Calculated properties

Compound & Space group & Method & Formation energy [eV/atom] \\
\hline
TaAgGa2 & P4/mmm & r2SCAN & -0.04 \\
LiScBi2O6 & R3, rhombohedral & r2SCAN & -1.94 \\
Li3ErBi2 & P-3m1, trigonal & SevenNet-0 (machine-learned potential) & -0.64 \\
Zr2VMnGe2 & P-4m2, tetragonal & LDA & -0.66 \\